Calculated properties

formula & system & functional & remark & result \\
\hline
α-cristobalite SiO2(101) surface with 4.9 single silanol groups per nm² & band of the antisymmetric deformation of CH3 bonded to In (4 modes per cell) at the reacting site after the step O-SiMe3* + InMe3 → O-InMe2* + SiMe4 (earlier: SiMe3(NMe2) binds at O-H and loses NMe2 as HNMe2), 1.6 nm² supercell & r2SCAN+rVV10 & not checked against measurements; the product may have lower forms & out-of-plane IR intensity per cell 1.7 km/mol \\
lone V adatom on a suspended 1H-MoS2 sheet, one layer thick, where the three S columns around one ring are vacant & at the first-order saddle point of the penetration path & r2SCAN+rVV10 & - & E_def of the sheet 1.29 eV \\
W(NtBu)2(NMe2)2 adsorbed on bare rutile TiO2(110) & intact molecule, surface coverage 0.65 nm^-2 & HSE06-D3//r2SCAN+rVV10 & not checked against measurements; partly dissociated, with a bond stretched by over 18%; depends on the slab's thickness; at best metastable, as a reacted form is lower in r2SCAN+rVV10 & adsorption energy, negative when adsorption is favourable -2.22 eV \\
clean AlN(10-10) surface & ordered monolayer of the thiol C6HF5S (R-SH → RS* + H*, R = pentafluorophenyl, H* on a surface anion) & r2SCAN+rVV10 on rev-vdW-DF2 geometries & this kind of calculation missed its lab check & surface density that minimises the energy per adsorbed molecule (2.59, 3.24 and 4.32 compared) 3.24 molecules/nm² \\